Compound; Space group; System; Theory; Remark; Result
Ge₂Ni₃PtSi₂; Pm, no. 6; (001) biaxial strain, ε∥ = +1.5%, ε⊥ = 0; GGA-PBEsol; -; density of states N(E) averaged over approximately EF ± 0.2 eV 0.313 states/eV per atom
indium silver telluride (InAgTe₂); P-42₁m, no. 113; -; r²SCAN; doubtful; density of states N(E) averaged over approximately EF ± 0.2 eV 0.155 states/eV per atom
Co-Cu compound Co₃Cu₂; C2/m, no. 12; -; GGA-PBE; -; "density of states N(E) averaged over approximately EF ± 0.2 eV 1.010 states/eV per atom; spin polarization ratio near the Fermi energy -68.61 %; maximum local spin moment 1.598 Bohr magnetons"
Li2NiHfS4; P2/m; on the lattice of Li2NiTiS4; GGA-PBEsol; doubtful; density of states N(E) averaged over approximately EF ± 0.2 eV 0.398 states/eV per atom
V2W2CN3; Pmm2; +1% biaxial strain in the (001) plane; r²SCAN; -; density of states N(E) averaged over approximately EF ± 0.2 eV 0.282 states/eV per atom
Co-Ni-Cu compound CoNi₆Cu; P4/mmm, no. 123; +1.6% strain applied along the [001] axis; r²SCAN; -; "density of states N(E) averaged over approximately EF ± 0.2 eV 0.919 states/eV per atom; spin polarization ratio near the Fermi energy -66.42 %; maximum local spin moment 1.985 Bohr magnetons"
InBSeF4; F-43m; -; r²SCAN; doubtful; density of states N(E) averaged over approximately EF ± 0.2 eV 0.082 states/eV per atom
WMo3; Cmmm; -; GGA-PBEsol; -; "density of states N(E) averaged over approximately EF ± 0.2 eV 0.600 states/eV per atom; Fermi velocity averaged over the Fermi surface 7.241 10⁵ m/s"
Y2CuS4; I4/mmm; -; SCAN; doubtful; density of states N(E) averaged over approximately EF ± 0.2 eV 0.154 states/eV per atom
Ge₂SiSn; P3m1, no. 156; ε = +3% along [11-20], all other strain components zero; LDA; -; "density of states N(E) averaged over approximately EF ± 0.2 eV 0.070 states/eV per atom; strain energy 7.653 meV atom⁻¹; longitudinal stress in uniaxial tension (+) or compression (−) 3.465 GPa"
tin lead silicide (Sn₂PbSi); Pmm2, no. 25; +0.75% strain applied along the [010] axis; PBE+D3; doubtful; density of states N(E) averaged over approximately EF ± 0.2 eV 0.089 states/eV per atom
CHfNTi; P4/mmm, no. 123; ε = +1.6% along [001], all other strain components zero; LDA; -; "density of states N(E) averaged over approximately EF ± 0.2 eV 0.313 states/eV per atom; Fermi velocity averaged over the Fermi surface 6.327 10⁵ m/s"
Ni3Zn3GaSb; Amm2; +1.2% biaxial strain in the (001) plane; LAK; -; density of states N(E) averaged over approximately EF ± 0.2 eV 0.378 states/eV per atom
Nb-Rh compound NbRh; Pmma, no. 51; -; r²SCAN; -; "density of states N(E) averaged over approximately EF ± 0.2 eV 0.945 states/eV per atom; Fermi velocity averaged over the Fermi surface 4.200 10⁵ m/s"
AlLaNbO₆Pb; F-43m, no. 216; external pressure of 20 GPa; PBE+SOC; -; density of states N(E) averaged over approximately EF ± 0.2 eV 0.503 states/eV per atom
RuIr; R-3m; -; optB88-vdW; -; "density of states N(E) averaged over approximately EF ± 0.2 eV 0.970 states/eV per atom; Fermi velocity averaged over the Fermi surface 6.847 10⁵ m/s"
LaCu2; P6/mmm; -; GGA-PBEsol; -; "density of states N(E) averaged over approximately EF ± 0.2 eV 0.585 states/eV per atom; Fermi velocity averaged over the Fermi surface 5.485 10⁵ m/s"
cubic CaO₃Ru; Pm-3m, no. 221; -; r²SCAN; not the ground state; "density of states N(E) averaged over approximately EF ± 0.2 eV 0.223 states/eV per atom; spin polarization ratio near the Fermi energy -66.34 %; maximum local spin moment 1.505 Bohr magnetons"
TiNbO4; Cmmm; -; RPBE; -; density of states N(E) averaged over approximately EF ± 0.2 eV 0.604 states/eV per atom
Y-Ir compound YIr₅; P6/mmm, no. 191; -; WC; -; density of states N(E) averaged over approximately EF ± 0.2 eV 1.269 states/eV per atom
strontium cobalt phosphide (SrCo₂P₂); I4/mmm, no. 139; +0.8% strain applied along the [001] axis; GGA-PBEsol; -; "density of states N(E) averaged over approximately EF ± 0.2 eV 0.764 states/eV per atom; spin polarization ratio near the Fermi energy 29.19 %; maximum local spin moment 0.288 Bohr magnetons; strain energy 0.295 meV atom⁻¹"
C15 Ni₂Zr; -; -; LDA; -; density of states N(E) averaged over approximately EF ± 0.2 eV 1.042 states/eV per atom
TiNb2CN2; P3m1; -; SCAN; -; density of states N(E) averaged over approximately EF ± 0.2 eV 0.432 states/eV per atom
C₂SiTa; P3m1, no. 156; -; GGA-PBEsol; -; density of states N(E) averaged over approximately EF ± 0.2 eV 0.220 states/eV per atom
MnSSeZn; R3m, no. 160; -; LDA; not the ground state; "density of states N(E) averaged over approximately EF ± 0.2 eV 0.595 states/eV per atom; Fermi velocity averaged over the Fermi surface 2.962 10⁵ m/s; spin polarization ratio near the Fermi energy -15.51 %; maximum local spin moment 3.972 Bohr magnetons"
Lu-Ag-Sn compound LuAgSn; P-62m, no. 189; lattice fixed to that of ScAgSn; r²SCAN; -; density of states N(E) averaged over approximately EF ± 0.2 eV 0.132 states/eV per atom
RuWO5; Amm2; -; PBE+rVV10L; -; density of states N(E) averaged over approximately EF ± 0.2 eV 0.247 states/eV per atom
tungsten tin selenide (WSnSe₄); P3m1, no. 156; -; rVV10; -; density of states N(E) averaged over approximately EF ± 0.2 eV 0.335 states/eV per atom
platinum palladium nickel silicide (PtPd₂NiSi₄); Pm, no. 6; -; GGA-PBEsol; doubtful: the k-mesh, or the interpolation on it, may be too coarse; density of states N(E) averaged over approximately EF ± 0.2 eV 0.282 states/eV per atom
Ta; Im-3m; -; vdW-DF-cx; -; "density of states N(E) averaged over approximately EF ± 0.2 eV 1.314 states/eV per atom; Fermi velocity averaged over the Fermi surface 6.095 10⁵ m/s"
ZrNbMn; Imma; +1.6% uniaxial strain along [001]; GGA-PBE; -; "density of states N(E) averaged over approximately EF ± 0.2 eV 0.869 states/eV per atom; spin polarization ratio near the Fermi energy 13.69 %; maximum local spin moment 0.457 Bohr magnetons; strain energy 1.396 meV atom⁻¹; longitudinal stress in uniaxial tension (+) or compression (−) 1.663 GPa"
copper cadmium gallium oxide (CuCdGaO₃); P3m1, no. 156; external pressure of 12 GPa; GGA-PBEsol; doubtful: the average over energy may be far from the value at the Fermi level itself, and can even change the other way; density of states N(E) averaged over approximately EF ± 0.2 eV 0.601 states/eV per atom